wurtzite-phase Al$_{0.67}$Sc$_{0.33}$N(0001) layer between two aluminum (111) contacts held at the same potential, 8 cation planes thick, ordered alloy with zigzag chains of the rarer cation, fcc Al strained to fit the film, abrupt single-domain model, with 1/3 O added for each outermost cation at its top interface, polarized away from the top interface by PBEsol on r2SCAN+rVV10 geometries (remark: not checked against measurements; an electrode reconstructed; an electrode reconstructed in the reference capacitor) → shift of the top interface's electron barrier from the stoichiometric interface's 0.80 eV
a shorted capacitor of polar (Pca21) Hf0.5Zr0.5O2 (001) between Ti-ended TiN(111) electrodes, 8 cation planes thick, ordered alloy, rock-salt TiN strained to fit the film, abrupt single-domain model, polarization counted from cubic fluorite, with 1/6 O added for each outermost cation at its top interface, polarized away from the top interface by PBEsol on r2SCAN+rVV10 geometries (remark: not checked against measurements; the film became distorted at an interface; the reference film became distorted at an interface) → shift of the top interface's electron barrier from the stoichiometric interface's -0.05 eV